Calculated properties

| crystal | case | method | remark | energy relative to 0.25 rutile TiO2 + 0.75 rutile SnO2 [meV per formula unit] |
|---|---|---|---|---|
| coherent rutile TiO2/SnO2 multilayer with periodic (001) stacking | 1:3 cation layers per repeat, no external stress | LDA | not checked against measurements | 75.4 |